Calculated properties

[LDA] GaAg2NaCl6 [R3] (remark: doubtful): hole mass (harmonic mean over directions) = 2.919 m_e
[r2SCAN] HfSc2SrO6 [P4/mmm]: hole mass (harmonic mean over directions) = 1.058 m_e